DFT results

With LAK on r²SCAN geometries, we obtain for an O atom (bonded to 1 In, 1 Ga and 1 Zn; to 2 In and 1 Zn without the defect; 3.87 Å from the defect) at interstitial H (charge -1; as a hydroxyl; nearest metals Ga at 2.5 Å, Zn at 2.5 Å, Ga at 2.9 Å, Zn at 2.9 Å and Zn at 3.2 Å) in underdense amorphous InGaZnO4 of density 4.75 g/cm³ (remark: such values missed their lab check; a learned potential made the glass; metals trap two of the electrons, and in HSE06 such forms are almost never as stable as charge +1; includes a lasting rearrangement of the glass) a nuclear quadrupole coupling constant C_Q of ¹⁷O of 4.72 MHz.